Computed values

ScHgSI [Pmmn, #59] was studied in r2SCAN+D4, where its E_f equals -1.4 eV/atom.
SnSb2Te [R3m, #160] was studied in r2SCAN+rVV10, where its E_f equals -0.1 eV/atom.
Within r2SCAN, ScZnON [P3m1, #156] is found to have an E_f of -2.0 eV/atom.
Within r2SCAN+rVV10, ZB indium monophosphide is found to have an E_f of -0.4 eV/atom. Measurements on InP (F-43m) find a formation enthalpy of -88.7 kJ/mol, or -0.46 eV/atom (298 K).
Within r2SCAN, lithium nitride hydride (Li4NH) [I4_1/a, #88] is found to have an E_f of -0.5 eV/atom.
Within r2SCAN, HgBi2Se2Cl4 [Pnnm, #58] is found to have an E_f of -0.8 eV/atom.
Within r2SCAN, Pd2SrAs2 [I4/mmm, #139] is found to have an E_f of -0.8 eV/atom.
Within r2SCAN, Be3Ni4 [P4/mmm, #123] is found to have an E_f of -0.3 eV/atom.
MnCo2B4 [Immm] was studied in r2SCAN, where its E_f equals -0.3 eV/atom.
TiLiTe2 [P-3m1, #164] was studied in r2SCAN+rVV10, where its E_f equals -1.0 eV/atom.
Within optB86b-vdW, MoI2F6 [Fmmm, #69] is found to have an E_f of -2.0 eV/atom.
Within r2SCAN, germanium(II) sulfide (GeS) [R3m, #160] is found to have an E_f of -0.2 eV/atom. As measured, GeS (Pnma) has a formation enthalpy of -69 kJ/mol (298 K).
USr2N3F [P2_1/c, #14] (no spin) was studied in r2SCAN, where its E_f equals -1.9 eV/atom.
AlGeSe [R-3m, #166] was studied in HSE06+D3, where its E_f equals -0.5 eV/atom.
Within r2SCAN+rVV10, Sn3CaGeTe5 [Cm, #8] is found to have an E_f of -0.5 eV/atom.
Nb4BAs3 [R3m, #160] was studied in r2SCAN, where its E_f equals -0.8 eV/atom.
Within r2SCAN, Rb2NaLuF6 [Fm-3m] is found to have an E_f of -3.6 eV/atom.
Within r2SCAN, indium(II) telluride (InTe) [C2/m, #12] is found to have an E_f of -0.4 eV/atom. Experimentally, InTe (I4/mcm) has a formation enthalpy of -17.2 kcal/mol (298 K).
Cr2YSe4 [C2/m, #12] was studied in HSE06, where its E_f equals -1.2 eV/atom.
Within r2SCAN, Be2PN3 [Imm2, #44] is found to have an E_f of -1.2 eV/atom.
Within r2SCAN+U, CoNi2RbO6 [P-31m, #162] is found to have an E_f of -1.2 eV/atom.
CuAc2RbTeS3 [Cmcm, #63] was studied in r2SCAN, where its E_f equals -1.8 eV/atom.
Ga3Zn2Sc [P4mm, #99] was studied in r2SCAN, where its E_f equals -0.3 eV/atom.
Within r2SCAN+D4, ordered Ga0.5Al0.5N [P3m1, #156] is found to have an E_f of -1.2 eV/atom.
NaLi2BO3 [Imm2] was studied in r2SCAN, where its E_f equals -2.3 eV/atom.
Within r2SCAN, SnHg2Cl6 [R3m, #160] is found to have an E_f of -0.9 eV/atom.
Within r2SCAN, VMg2N3 [Cc, #9] is found to have an E_f of -1.1 eV/atom.
Th2N2I [I4/mmm, #139] was studied in r2SCAN, where its E_f equals -1.8 eV/atom.
Within r2SCAN, HfPbF6 [R-3, #148] is found to have an E_f of -3.5 eV/atom.
PbB2H8 [Pa-3, #205] was studied in r2SCAN, where its E_f equals 0.0 eV/atom.
AcLuS3 [Pnma, #62] was studied in PBEsol, where its E_f equals -2.2 eV/atom.
Within r2SCAN, Mg2PBr [R-3m] is found to have an E_f of -1.1 eV/atom.